Compound, System, Theory, Remark, Result
Si–O scission by HF(aq) + H3O⁺(aq) in the Si(OH)3-OGe(OH)3 cluster representing the oxide of SiGe, "3 additional explicit water molecules, 1 M preassociated etchant, associative pathway", r²SCAN-D4/SMD//B3LYP-D4, this method missed its lab check, "ΔG of the reactant complex vs. separated reactants (25 °C) 10.4 kJ/mol; free energy of TS1 (Si–F formation with H transfer) relative to the isolated reactants at 25 °C 50.1 kJ/mol; ΔG(INT1, adduct) at 25 °C relative to separated reactants 21.1 kJ/mol; Gibbs free energy of the second intermediate (adduct) relative to the separated reactants at 25 °C 16.1 kJ/mol; TS3 free energy vs. free reactants (Si-O bond rupture, 25 °C) 28.0 kJ/mol; Gibbs energy ΔG of the post-reactive complex relative to the reactants at infinite separation (25 °C) -1.5 kJ/mol"
the aqueous cleavage of the Si-O bond of Si(OSiH3)2Cl-OSiH3 (a cluster model of SiO2) by OH⁻, "3 further explicit waters, etchant at 1 mol/L, associative path", r²SCAN-D4/SMD//B3LYP-D4, this method missed its lab check, ΔG of the reactant complex vs. separated reactants (25 °C) 39.6 kJ/mol; free energy of TS1 (Si–O formation with H transfer) relative to the isolated reactants at 25 °C 58.3 kJ/mol; Gibbs free energy change for forming the intermediate adduct from the separated reactants at 25 °C -8.1 kJ/mol; G(TS2) − G(separated reactants) for Si–O bond breaking with H transfer at 25 °C 29.9 kJ/mol; Gibbs energy ΔG of the post-reactive complex relative to the reactants at infinite separation (25 °C) -23.2 kJ/mol
H3PO4-assisted hydrolysis of the Si–N bond in the SiCN cluster model Si(NH2)3-NHSi(CH3)3 in aqueous solution, "extra explicit waters: 3, etchant: 1 M, mechanism: associative", PBE0-D3(BJ)/SMD//B3LYP-D4, this method missed its lab check, "ΔG of the reactant complex vs. separated reactants (25 °C) -29.8 kJ/mol; free energy of the Si–O bond-forming transition state TS1 relative to the isolated reactants at 25 °C -4.4 kJ/mol; ΔG(INT1, adduct) at 25 °C relative to separated reactants -20.0 kJ/mol; ΔG(separated reactants → TS2) at 25 °C with 2 H transfers in TS2 -13.0 kJ/mol; Gibbs free energy of the second intermediate (adduct) relative to the separated reactants at 25 °C -74.4 kJ/mol; free energy of adduct intermediate IM3 with respect to the isolated reactants at 25 °C -65.4 kJ/mol"
acid hydrolysis of the Si–F bond in SiH(SiH3)2–F (a cluster model of halogen-etched silicon) by H3O⁺ in aqueous solution, "extra explicit waters: 3, etchant: 1 M, mechanism: associative", DLPNO-CCSD(T)/CBS//B3LYP-D4 plus ωB97M-V/SMD solvation, "this method missed its lab check; probably too high, as the hydronium must stay beside the bond", ΔG of the reactant complex vs. separated reactants (25 °C) 35.5 kJ/mol; Gibbs free energy change for forming the intermediate adduct from the separated reactants at 25 °C 66.4 kJ/mol; Gibbs free energy of TS2 (Si–F bond cleavage with 2 H transfers) relative to the separated reactants at 25 °C 99.6 kJ/mol; Gibbs energy ΔG of the post-reactive complex relative to the reactants at infinite separation (25 °C) 76.1 kJ/mol
B-N bond breaking by HF2⁻(aq) in SiBN modeled as a B(OH)2-NHSiH3 cluster, "extra explicit waters: 3, etchant: 1 M, mechanism: associative", r²SCAN-D4/SMD//B3LYP-D4, this method missed its lab check, "ΔG of the reactant complex vs. separated reactants (25 °C) 13.3 kJ/mol; free energy of TS1 (B–F formation with H transfer) relative to the isolated reactants at 25 °C 61.7 kJ/mol; ΔG(INT1, adduct) at 25 °C relative to separated reactants 33.9 kJ/mol; ΔG(separated reactants → TS2) at 25 °C with 2 H transfers in TS2 46.4 kJ/mol; Gibbs free energy of the second intermediate (adduct) relative to the separated reactants at 25 °C 1.2 kJ/mol; TS3 free energy vs. free reactants (B-N bond rupture, 25 °C) 19.2 kJ/mol"
aqueous Si-C bond breaking with water as the reactant (Si(OH)2F-CH2SiH3 cluster for SiC or SiCO), "3 additional explicit water molecules, pure water, associative mechanism", PBE0-D3(BJ)/SMD//B3LYP-D4, this method missed its lab check, ΔG of the reactant complex vs. separated reactants (25 °C) 4.8 kJ/mol; Gibbs free energy change for forming the intermediate adduct from the separated reactants at 25 °C 77.8 kJ/mol; Gibbs energy at 25 °C of the second activated complex (Si–C bond scission and 3 hydrogen transfers) taking the separated reactants as zero 165.7 kJ/mol; Gibbs energy ΔG of the post-reactive complex relative to the reactants at infinite separation (25 °C) -61.6 kJ/mol
aqueous cleavage of the Ge-Ge bond of GeH2(GeH3)-GeH3 (a cluster model of germanium) by two HF, "3 more waters included explicitly, 1 mol dm⁻³ etchant with its components already associated, proceeds directly with no adduct", LC-ωPBE-D3(BJ)/SMD//B3LYP-D4, this method missed its lab check, ΔG of the reactant complex vs. separated reactants (25 °C) 30.1 kJ/mol; free energy of activation (ΔG‡) measured from the separate reactants for Ge-Ge bond rupture accompanied by Ge-F bond formation and 5 hydrogen transfers at 25 °C 175.0 kJ/mol; Gibbs energy ΔG of the post-reactive complex relative to the reactants at infinite separation (25 °C) 39.9 kJ/mol
Si–N bond-breaking reaction between HF2⁻ and a cluster mimicking silicon nitride (SiF3-NHSiH3) under aqueous conditions, "no further explicit waters, etchant at 1 mol/L, associative path", r²SCAN-D4/SMD//B3LYP-D4, "this method missed its lab check; with so few waters the separated reactants lie too high, so the etchant seems too reactive", "ΔG of the reactant complex vs. separated reactants (25 °C) 6.3 kJ/mol; free energy of the Si–F bond-forming transition state TS1 relative to the isolated reactants at 25 °C 11.7 kJ/mol; ΔG(INT1, adduct) at 25 °C relative to separated reactants -34.5 kJ/mol; ΔG_TS2 (Si-F bond forming + H transfer, T = 25 °C, relative to the free reactants) -2.0 kJ/mol; Gibbs free energy of the second intermediate (adduct) relative to the separated reactants at 25 °C -104.4 kJ/mol; Gibbs energy ΔG of the post-reactive complex relative to the reactants at infinite separation (25 °C) -81.1 kJ/mol"
"aqueous Si(NH2)3-N(CH3)2 + H3PO4 reaction (Si–N cleavage, SiCN cluster model)", "extra explicit waters: 3, etchant: 1 M, mechanism: associative", PBE0-D3(BJ)/SMD//B3LYP-D4, this method missed its lab check, ΔG of the reactant complex vs. separated reactants (25 °C) -46.5 kJ/mol; free energy of TS1 (Si–O formation with H transfer) relative to the isolated reactants at 25 °C -7.8 kJ/mol; Gibbs free energy change for forming the intermediate adduct from the separated reactants at 25 °C -97.5 kJ/mol; Gibbs free energy change ΔG on going from the separated reactants to the second TS (Si–N scission) at 25 °C -50.7 kJ/mol; Gibbs energy ΔG of the post-reactive complex relative to the reactants at infinite separation (25 °C) -114.4 kJ/mol
aqueous cleavage of the Si-Si bond of SiH2(OH)-SiH2BH3⁻ (a cluster model of boron-doped silicon) by OH⁻, "extra explicit waters: 3, etchant: 1 M, mechanism: associative", PBE0-D3(BJ)/SMD//B3LYP-D4, this method missed its lab check; continuum solvation is poor at so high a charge, "ΔG of the reactant complex vs. separated reactants (25 °C) 1.4 kJ/mol; free energy of TS1 (Si–O formation with H transfer) relative to the isolated reactants at 25 °C 51.9 kJ/mol; ΔG(INT1, adduct) at 25 °C relative to separated reactants 40.1 kJ/mol; relative Gibbs energy of TS2 (Si-Si cleavage, 25 °C, separated reactants = 0) 94.5 kJ/mol; ΔG(IM2) relative to isolated reactants (bond cleaved, new group on central atom, T = 25 °C) 66.4 kJ/mol; Gibbs energy ΔG of transition state 3 (hydrogen transfer step) with respect to infinitely separated reactants at 25 °C 66.0 kJ/mol"
neutral aqueous hydrolysis of In(OH)2(H2O)–PH2 (a cluster mimicking InP) at the In–P bond, "1 further explicit water, in pure water, hydrolysis", DLPNO-CCSD(T)/CBS//B3LYP-D4 plus ωB97M-V/SMD solvation, this method missed its lab check; includes the metal's uptake of water; the metal may hold too few waters, "ΔG of the reactant complex vs. separated reactants (25 °C) 10.4 kJ/mol; Gibbs energy of the first transition state relative to the separated reactants (3 H transfers, 25 °C) 103.9 kJ/mol; ΔG(separated reactants → intermediate) at 25 °C (bond intact, no new groups on the metal other than aqua ligands) 41.3 kJ/mol; Gibbs energy ΔG of the post-reactive complex relative to the reactants at infinite separation (25 °C) 48.8 kJ/mol"
Si-H bond oxidation by aqueous HO2⁻ (SiGeSn cluster model Si(SiH3)(SnH3)(OH)-H), "stepwise oxidation mechanism, 3 additional explicit waters, etchant concentration 1 mol/L", r²SCAN-D4/SMD//B3LYP-D4, this method missed its lab check, "ΔG of the reactant complex vs. separated reactants (25 °C) -15.6 kJ/mol; free energy of the Si–O bond-forming transition state TS1 relative to the isolated reactants at 25 °C 20.3 kJ/mol; Gibbs free energy change for forming the intermediate adduct from the separated reactants at 25 °C -6.2 kJ/mol; Gibbs energy of the second transition state relative to the separated reactants (H-O forms, Si-H breaks, O-O breaks and 2 H transfers, 25 °C) 10.6 kJ/mol; Gibbs energy ΔG of the post-reactive complex relative to the reactants at infinite separation (25 °C) -448.7 kJ/mol"
the aqueous cleavage of the Zr-O bond of ZrF3-OZr(OH)3 (a cluster model of ZrO2) by H3PO4, "3 further explicit waters, etchant at 1 mol/L, a path on which the metal first binds the new group", ωB97M-V/SMD//B3LYP-D4, "this method missed its lab check; includes the metal's uptake of water; the metal may hold too few waters; forms with a further bridge, which can be much lower, were left out", "ΔG of the reactant complex vs. separated reactants (25 °C) -94.7 kJ/mol; free energy of the Zr–O bond-forming transition state TS1 relative to the isolated reactants at 25 °C -76.8 kJ/mol; Gibbs free energy of the first intermediate (bond intact, new non-water ligand on the metal) relative to the separated reactants at 25 °C -137.9 kJ/mol; ΔG(separated reactants → TS2) at 25 °C with 2 H transfers in TS2 -92.7 kJ/mol; relative Gibbs energy ΔG of INT2 (bond uncleaved, incoming non-water group bound to the metal, 25 °C, separated reactants as zero) -136.6 kJ/mol; Gibbs energy of the third activated complex (Zr-O bond forming) minus the summed Gibbs energies of the individual reactants at 25 °C -100.4 kJ/mol"
wet-etch step in which aqueous OH⁻ breaks the Si-Ge bond of Si(OSiH3)3-GeH3 (cluster model for SiGe with native oxide on top), "extra explicit waters: 3, etchant: 1 M, mechanism: associative", ωB97M-V/C-PCM//B3LYP-D4, this method missed its lab check, "ΔG of the reactant complex vs. separated reactants (25 °C) 44.2 kJ/mol; free energy of the Si–O bond-forming transition state TS1 relative to the isolated reactants at 25 °C 41.8 kJ/mol; ΔG(INT1, adduct) at 25 °C relative to separated reactants -6.2 kJ/mol; Gibbs free energy change ΔG on going from the separated reactants to the second TS (Si–Ge scission) at 25 °C 2.3 kJ/mol; ΔG(IM2) relative to isolated reactants (bond cleaved, new group on central atom, T = 25 °C) -48.4 kJ/mol; Gibbs energy ΔG of transition state 3 (hydrogen transfer step) with respect to infinitely separated reactants at 25 °C -37.6 kJ/mol"
wet-chemical oxidation of the Ge–Ge bond in the germanium model GeH2(OH)-GeH3 with aqueous H2O2 as the oxidant, "stepwise oxidation mechanism, 3 additional explicit waters, etchant concentration 1 mol/L", LC-ωPBE-D3(BJ)/SMD//B3LYP-D4, this method missed its lab check, "ΔG of the reactant complex vs. separated reactants (25 °C) 21.9 kJ/mol; Gibbs free energy change for forming the intermediate adduct from the separated reactants at 25 °C 96.7 kJ/mol; G(TS2) − G(separated reactants) at 25 °C (TS2: Ge–O formation, Ge–Ge and O–O cleavage) 171.2 kJ/mol; Gibbs energy ΔG of the post-reactive complex relative to the reactants at infinite separation (25 °C) -351.4 kJ/mol"
"aqueous cleavage of the Si-C bond of Si(OH)3-CH2OH (a cluster model of a low-k film, as made or after a plasma) by acid hydrolysis with H3O⁺", "1 M etchant, +3 explicit H2O, dissociative route", r²SCAN-D4/SMD//B3LYP-D4, "this method missed its lab check; probably too high, as the hydronium must stay beside the bond", "ΔG of the reactant complex vs. separated reactants (25 °C) 18.5 kJ/mol; Gibbs energy of the first transition state relative to the separated reactants (Si-C breaks and H transfer, 25 °C) 167.1 kJ/mol; free energy of the bond-cleaved intermediate (no replacement group bound) with respect to the isolated reactants at 25 °C 99.0 kJ/mol; Gibbs energy ΔG of the post-reactive complex relative to the reactants at infinite separation (25 °C) -93.5 kJ/mol"
F⁻-mediated splitting of NbO(OH)2-ONbO(OH)2 (Nb2O5 model cluster) at its Nb–O bond under aqueous conditions, "3 additional explicit water molecules, 1 M etchant, pathway in which the metal first binds the incoming group", PBE0-D3(BJ)/SMD//B3LYP-D4, "this method missed its lab check; includes the metal's uptake of water; the metal may hold too few waters; forms with a further bridge, which can be much lower, were left out", "ΔG of the reactant complex vs. separated reactants (25 °C) -4.3 kJ/mol; free energy of the Nb–F bond-forming transition state TS1 relative to the isolated reactants at 25 °C 11.6 kJ/mol; G_rel of the intermediate after coordination of a new non-water ligand to the metal and before bond cleavage (25 °C, reference: separated reactants) -29.0 kJ/mol; Gibbs free energy change ΔG on going from the separated reactants to the second TS (Nb–O scission) at 25 °C 13.4 kJ/mol; Gibbs energy ΔG of the post-reactive complex relative to the reactants at infinite separation (25 °C) -5.8 kJ/mol"
aqueous cleavage of the B-N bond of B(OH)2-NHB(NH2)2 (a cluster model of boron nitride) by H3PO4, "extra explicit waters: 3, etchant: 1 M, mechanism: associative", ωB97M-V/SMD//B3LYP-D4, this method missed its lab check, "ΔG of the reactant complex vs. separated reactants (25 °C) 4.2 kJ/mol; free energy of the B–O bond-forming transition state TS1 relative to the isolated reactants at 25 °C 37.0 kJ/mol; ΔG(INT1, adduct) at 25 °C relative to separated reactants 23.9 kJ/mol; Gibbs free energy of the second transition state (H transfer) relative to the separated reactants at 25 °C 33.7 kJ/mol; Gibbs free energy of the second intermediate (adduct) relative to the separated reactants at 25 °C -0.2 kJ/mol; TS3 free energy vs. free reactants (B-N bond rupture, 25 °C) 20.2 kJ/mol"
aqueous cleavage of the Si-Si bond of SiH(OH)-SiH2 in the ring SiH(OH)(SiH2)3 (a cluster model of amorphous silicon) by water, "extra explicit H2O: 3, medium: pure water, mechanism: direct with no adduct", ωB97M-V/C-PCM//B3LYP-D4, this method missed its lab check, "ΔG of the reactant complex vs. separated reactants (25 °C) 17.1 kJ/mol; Gibbs energy change ΔG at 25 °C on going from the separate reactants to the first transition state (in which Si–O forms, Si–Si breaks and H is transferred) 67.8 kJ/mol; Gibbs free energy change from the separated reactants to the bond-cleaved intermediate bearing a new group on the central atom at 25 °C 34.4 kJ/mol; ΔG(separated reactants → TS2) at 25 °C with 2 H transfers in TS2 38.5 kJ/mol; Gibbs energy ΔG of the post-reactive complex relative to the reactants at infinite separation (25 °C) -124.5 kJ/mol"
breaking of the silicon-silicon bond in SiH2(OH)-SiH(SiH3)2 (a molecular model of silicon) by liquid water, "extra explicit H2O: 3, medium: pure water, mechanism: direct with no adduct", ωB97M-V/SMD//B3LYP-D4, this method missed its lab check, "ΔG of the reactant complex vs. separated reactants (25 °C) 13.9 kJ/mol; Gibbs energy change ΔG at 25 °C on going from the separate reactants to the first transition state (in which Si–O forms, Si–Si breaks and H is transferred) 81.0 kJ/mol; Gibbs free energy change from the separated reactants to the bond-cleaved intermediate bearing a new group on the central atom at 25 °C 58.2 kJ/mol; Gibbs free energy of the second transition state (H transfer) relative to the separated reactants at 25 °C 59.9 kJ/mol; Gibbs energy ΔG of the post-reactive complex relative to the reactants at infinite separation (25 °C) -81.4 kJ/mol"
Al-N bond breaking by OH⁻(aq) in AlN modeled as an Al(OH)2(H2O)-NHAl(OH)2(H2O) cluster, "1 M etchant, +3 explicit H2O, hydrolytic cleavage", DLPNO-CCSD(T)/CBS//B3LYP-D4 plus ωB97M-V/SMD solvation, "this method missed its lab check; includes the metal's uptake of water; the metal may hold too few waters; forms with a further bridge, which can be much lower, were left out", ΔG of the reactant complex vs. separated reactants (25 °C) -57.3 kJ/mol; free energy barrier to Al–N bond breaking measured from the isolated reactants at 25 °C -3.5 kJ/mol; Gibbs energy ΔG of the post-reactive complex relative to the reactants at infinite separation (25 °C) -86.9 kJ/mol
aqueous oxidation of the Si-H bond of Si(OSiH3)3-H (a cluster model of silicon's native oxide) by H2O2 with HCl, "multi-step oxidation pathway, 3 extra explicit waters, 1 mol L⁻¹ pre-associated etchant", r²SCAN-D4/SMD//B3LYP-D4, this method missed its lab check, ΔG of the reactant complex vs. separated reactants (25 °C) 37.2 kJ/mol; Gibbs free energy change for forming the intermediate adduct from the separated reactants at 25 °C 79.4 kJ/mol; free energy of the second transition state (formation of the H-O bond with cleavage of the Si-H and O-O bonds) with respect to the isolated reactants at 25 °C 85.1 kJ/mol; Gibbs energy ΔG of the post-reactive complex relative to the reactants at infinite separation (25 °C) -436.5 kJ/mol
H3PO4-assisted hydrolysis of the Si–O bond in the SiO2 cluster model SiF3-OSi(OH)2F in aqueous solution, "extra explicit waters: 3, etchant: 1 M, mechanism: associative", LC-ωPBE-D3(BJ)/SMD//B3LYP-D4, this method missed its lab check, "ΔG of the reactant complex vs. separated reactants (25 °C) 6.4 kJ/mol; ΔG(INT1, adduct) at 25 °C relative to separated reactants 12.6 kJ/mol; Gibbs free energy of the second transition state (H transfer) relative to the separated reactants at 25 °C 22.8 kJ/mol; Gibbs free energy of the second intermediate (adduct) relative to the separated reactants at 25 °C 8.4 kJ/mol; Gibbs free energy of TS3 (Si-O bond cleavage and H transfer) relative to the separated reactants at 25 °C 38.6 kJ/mol; Gibbs energy ΔG of the post-reactive complex relative to the reactants at infinite separation (25 °C) 28.8 kJ/mol"
Si-Si bond oxidation by HOCl in water (silicon cluster model Si(OH)3-SiH3), "microsolvated by 3 additional waters, 1 mol/L etchant, concerted oxidation", PBE0-D3(BJ)/SMD//B3LYP-D4, this method missed its lab check, "ΔG of the reactant complex vs. separated reactants (25 °C) 16.7 kJ/mol; Gibbs energy of the transition state relative to the separated reactants (2 Si-O bonds form, Si-Si breaks, O-Cl breaks and 3 H transfers, 25 °C) 71.1 kJ/mol; Gibbs energy ΔG of the post-reactive complex relative to the reactants at infinite separation (25 °C) -455.0 kJ/mol"